First-principles data

cesium rubidium calcium chloride CsRbCaCl4 in I4mm, -2.4% biaxial strain in the (001) plane
functional: AM05
energy relative to the unstrained structure: 5.662 meV per atom
⟨σ∥⟩ (tension positive): -1.107 GPa

Na2H2ClF3 in Pm, +4.5% biaxial strain in the (001) plane
functional: GGA-PBEsol
energy relative to the unstrained structure: 6.279 meV per atom
⟨σ∥⟩ (tension positive): 1.383 GPa

PbLi2GeS3Se in Cm, +2% biaxial strain in the (010) plane, other dimensions held
functional: LDA
energy relative to the unstrained structure: 5.481 meV per atom
⟨σ∥⟩ (tension positive): 2.022 GPa

Ge2SeTe in R3m, +1% biaxial strain in the (0001) plane
functional: LDA
energy relative to the unstrained structure: 1.430 meV per atom
⟨σ∥⟩ (tension positive): 0.904 GPa

β-Sn, +1.5% uniaxial strain along [100], other dimensions held
functional: SevenNet-l3i5 (machine-learned potential)
energy relative to the unstrained structure: 1.304 meV per atom
uniaxial tensile stress (negative in compression): 0.947 GPa

beryllium oxide BeO in P42/mnm, +4.5% uniaxial strain along [100], other dimensions held
functional: r²SCAN+D3(BJ)
energy relative to the unstrained structure: 15.25 meV per atom
uniaxial tensile stress (negative in compression): 15.10 GPa

Si7Ge9 in P3m1, +1.6% uniaxial strain along [0001]
functional: PET-OMat-S (machine-learned potential)
energy relative to the unstrained structure: 2.637 meV per atom
uniaxial tensile stress (negative in compression): 2.403 GPa

Al5N2P2As in R3m, -3% uniaxial strain along [1-100], other dimensions held
functional: PET-OMat-S (machine-learned potential)
energy relative to the unstrained structure: 6.944 meV per atom
uniaxial tensile stress (negative in compression): -4.523 GPa

strontium lanthanum oxide SrLaO4 in Cm, +2.25% biaxial strain in the (100) plane, other dimensions held
functional: SOGGA
energy relative to the unstrained structure: 6.766 meV per atom
⟨σ∥⟩ (tension positive): 3.179 GPa

rhombohedral Bi2Se3 in R-3m, +2.4% uniaxial strain along [11-20]
functional: GFN1-xTB (tight binding)
energy relative to the unstrained structure: 2.260 meV per atom
uniaxial tensile stress (negative in compression): 1.185 GPa

wurtzite CdTe, +4.5% shear strain between [11-20] and [1-100]
functional: r²SCAN
energy relative to the unstrained structure: 2.915 meV per atom
τ_shear: 0.587 GPa

rubidium mercury scandium fluoride RbHgScF6 in P312, +2.4% uniaxial strain along [11-20]
functional: r²SCAN
energy relative to the unstrained structure: 0.866 meV per atom
uniaxial tensile stress (negative in compression): 0.641 GPa

Zn2SSe in P3m1, -0.5% biaxial strain in the (0001) plane
functional: Stillinger-Weber (force field)
energy relative to the unstrained structure: 0.456 meV per atom
⟨σ∥⟩ (tension positive): -0.735 GPa

magnesium zinc oxide Mg2Zn3O5 in I4/mmm, +3% biaxial strain in the (001) plane
functional: GGA-PBEsol
energy relative to the unstrained structure: 12.53 meV per atom
⟨σ∥⟩ (tension positive): 6.684 GPa

MgHgZn2S4 in R3m, +2.4% biaxial strain in the (0001) plane
functional: r²SCAN
energy relative to the unstrained structure: 8.930 meV per atom
⟨σ∥⟩ (tension positive): 2.663 GPa

chalcopyrite MgSiP2, -1% uniaxial strain along [110]
functional: BLYP
energy relative to the unstrained structure: 0.644 meV per atom
uniaxial tensile stress (negative in compression): -0.931 GPa